Calculated properties

La₂Cu₂Ga in Immm / DFT (r2SCAN) / ΔHf: -0.35 eV per atom
(100) ScRhAu₂ surface in I4/mmm, 9.7 Å thin film / DFT (r2SCAN) / γ_surf: 1.76 J m⁻²
La₂GeI₂ in R-3m / HSE06+D3 / me*: 0.40 m_e
(001) CsAuSe₃ surface in C2/c, 10.6 Å thin film / DFT (LDA) / VBM depth below vacuum: 4.90 eV
BaPd₆Si₄ in P-6m2, Ga dopant on a Si site (8-fold site), 1 out of 12 / DFT (PBEsol) / mean density of states in a window of roughly ±0.4 eV centred on EF: 0.418 states/eV per atom
PtAu₂ in P-3m1 / TM / mean density of states in a window of roughly ±0.2 eV centred on EF: 0.415 states/eV per atom / mean carrier speed at the Fermi energy: 8.161 10⁵ m/s
GeO in Imm2 / rVV10 / me*: 0.77 m_e
HgAsP in R3m, (11-20) surface, 5.1 Å film / DFT (r2SCAN) / electron affinity (EA): 3.53 eV
(11-20) Fe₃Co₂Ni surface in P3m1, 6.1 Å thin film / HISS (remark: not the ground state) / maximum site-projected spin moment: 3.328 Bohr magnetons
1T-SnSe2 in P-3m1, Ti substituting for Sn, 1 in 9 / SCAN (remark: doubtful: it includes the strain energy of another functional's geometry) / substitution energy: -2.08 eV
PdGeS in Pca21 / hybrid DFT (HSE06) / computed widest band gap in the vicinity of the Fermi level: 0.479 eV / computed E_gap (HOMO-LUMO): 0.479 eV
Rb2Ag2GeS4 in C2/c, As substituting for S (site 2 of 2), 1 in 16 / HSE12 (remark: doubtful) / computed widest band gap in the vicinity of the Fermi level: 1.573 eV
BaIr₂Sn₂, (010)-oriented film, slab thickness of about 12 Å, indexed in the ordered cell, Sn atoms nearest the surface replaced with Ge / hybrid DFT (HSE06) / mean density of states in a window of roughly ±0.2 eV centred on EF: 0.352 states/eV per atom
Heusler MnCo₂Ge, Ga dopant on a Mn site, 1 out of 8 / DFT (PBEsol) / mean density of states in a window of roughly ±0.4 eV centred on EF: 0.410 states/eV per atom / total magnetization of the cell: 36.01 Bohr magnetons / maximum site-projected spin moment: 3.004 Bohr magnetons
ordered Mo₀.₅W₀.₅Te₂ in Pmn2₁ / rVV10 / mean density of states in a window of roughly ±0.4 eV centred on EF: 0.326 states/eV per atom / MoTe₂–WTe₂ mixing energy (P21/m endmembers as reference): -0.006 meV/atom
(001) orthorhombic BaCu₂Se₂ surface, 10.6 Å thin film / HSE12s / electron affinity (EA): 1.91 eV
stannite-type Cu₂HgSnTe₄, Br dopant on a Te site, 1 out of 16 / PET-MAD-S 1.6 (machine-learned potential) / substitution energy: -0.06 eV
Sc2GeTe4 in C2/m / DFT (PBEsol) (remark: doubtful: it relaxed to a cell whose proportions differ from the given one's by over 8%) / computed widest band gap in the vicinity of the Fermi level: 0.208 eV / computed E_gap (HOMO-LUMO): 0.208 eV
MgZn₅SSe₅ in Cm, Ga dopant on a Zn site (site 1 of 5), 1 out of 15 / vdW-DF2 (remark: doubtful: it includes the strain energy of another functional's geometry) / substitution energy: 1.05 eV
In5Ga3Te8 in I4/mmm / DFT (r2SCAN) / mean density of states in a window of roughly ±0.4 eV centred on EF: 0.391 states/eV per atom
ScAgCuAl in F-43m, Cd dopant on an Al site, 1 out of 8 / DFT (PBEsol) / mean density of states in a window of roughly ±0.4 eV centred on EF: 0.430 states/eV per atom
La₄Rh₃ in I-43d, neutral vacant La site, periodic cell with 28 atoms / hybrid DFT (HSE06) / mean density of states in a window of roughly ±0.4 eV centred on EF: 0.494 states/eV per atom
(110) B₂NP surface in Pmc2₁, 5.0 Å thin film / WC / VBM depth below vacuum: 5.42 eV
ordered Mg₃Si₀.₅Ge₁.₅ in Amm2 / DFT (PBEsol) / cell volume per atom: 19.6 Å3/atom